DFT results

DFT (LDA) predicts that TaPt2Se2S3Te (Cm, #8) (remark: doubtful: it includes the strain energy of another functional's geometry) has an alloy formation enthalpy from the Cm parent compounds TaPt2Se5Te and TaPt2S5Te of -26.92 meV/atom.